DFT results

1. HfMoSn2Se8 (space group C2/m), -1.5% biaxial strain in the (010) plane: r²SCAN+rVV10 lattice constant a 11.91 Å, lattice constant b 7.484 Å, lattice constant c 8.843 Å, density 6.453 g/cm³, mean distance to the nearest neighbour 2.623 Å, shortest distance from Mo to its first shell of neighbours 2.591 Å
2. S₄SeSr₆Te (space group C2/m), at 2 GPa: HSE06 hybrid DFT lattice constant a 7.495 Å, lattice constant b 12.97 Å, lattice constant c 7.491 Å, density 4.171 g/cm³, mean distance to the nearest neighbour 2.977 Å, shortest distance from S to its first shell of neighbours 2.940 Å
3. argutite (germania): DFT (PBEsol) lattice constant a 4.426 Å, lattice constant c 2.887 Å, density 6.144 g/cm³, mean distance to the nearest neighbour 1.885 Å [experimental value: a = 4.404, c = 2.858 Å (tetragonal), density = 6.239 g/cm³ (tetragonal, 298 K)]
4. Cu₂GaInSe₂Te₂ (space group C2): DFT (PBEsol) lattice constant a 8.314 Å, lattice constant b 11.76 Å, lattice constant c 5.878 Å, density 5.909 g/cm³, mean distance to the nearest neighbour 2.479 Å, β of the conventional cell 134.9 °
5. BC₃Ga₄V₈ (space group R3m): r2SCAN meta-GGA lattice constant a 5.822 Å, lattice constant c 19.46 Å, density 6.394 g/cm³, mean distance to the nearest neighbour 2.187 Å, shortest distance from Ga to its first shell of neighbours 2.687 Å, longest distance from Ga to its first shell of neighbours 3.230 Å
6. Hf₂N₄Zr₃ (space group P3̄m1), +1.5% biaxial strain in the (0001) plane: r2SCAN meta-GGA lattice constant a 3.268 Å, lattice constant c 13.07 Å, density 9.429 g/cm³, mean distance to the nearest neighbour 2.281 Å, shortest distance from Hf to its first shell of neighbours 2.243 Å, longest distance from Hf to its first shell of neighbours 2.273 Å
7. CuRu₄ (space group Immm), -2.4% biaxial strain in the (001) plane: r2SCAN meta-GGA lattice constant a 2.627 Å, lattice constant b 3.636 Å, lattice constant c 13.50 Å, density 12.05 g/cm³, mean distance to the nearest neighbour 2.583 Å, shortest distance from Ru to its first shell of neighbours 2.572 Å
8. GeCl4 (space group I-42m), at 6 GPa: HSE06+D3 lattice constant a 4.803 Å, lattice constant c 9.578 Å, density 3.223 g/cm³, mean distance to the nearest neighbour 2.093 Å, mean distance from the Cl site to its first shell of neighbours 2.093 Å
9. AgAlCu₂Ni₁₂ (space group P1̄): r2SCAN meta-GGA lattice constant a 4.320 Å, lattice constant b 6.635 Å, lattice constant c 6.650 Å, density 8.989 g/cm³, mean distance to the nearest neighbour 2.447 Å, shortest distance from Ag to its first shell of neighbours 2.539 Å
10. As₂LaMg₂ (space group P3̄m1): r2SCAN meta-GGA lattice constant a 4.371 Å, lattice constant c 7.267 Å, density 4.659 g/cm³, mean distance to the nearest neighbour 2.741 Å, shortest distance from La to its first shell of neighbours 3.156 Å, longest distance from La to its first shell of neighbours 3.156 Å
11. NiAs-type vanadium monosulfide (space group P6₃/mmc), at 5 GPa: r2SCAN meta-GGA lattice constant a 3.140 Å, lattice constant c 6.035 Å, density 5.349 g/cm³, mean distance to the nearest neighbour 2.359 Å, shortest distance from S to its first shell of neighbours 2.359 Å, longest distance from S to its first shell of neighbours 2.359 Å [experimental value: VS (B8_1, P63/mmc) at ambient pressure: a = 3.36, c = 5.813 Å; VS (hexagonal, P63/mmc) at ambient pressure: density = 4.89 g/cm³ (theoretical density)]
12. Fe₄NiPt₃ (space group C2/m): DFT (PBEsol) lattice constant a 8.285 Å, lattice constant b 3.721 Å, lattice constant c 7.421 Å, density 14.08 g/cm³, mean distance to the nearest neighbour 2.571 Å, β of the conventional cell 116.6 °